formula; space group; functional; result
trigonal Au3NaTe2; P-3m1; HSE06; magnetic moment 0.00 μB per atom
orthorhombic BaO2; Cmcm; r2SCAN+rVV10; magnetic moment 0.00 μB per atom
tetragonal Co3Mn5As2; P4_2/mmc; r2SCAN; formation energy -0.27 eV per atom
SnTaS2; P63/mmc; r2SCAN; magnetic moment 0.00 μB per atom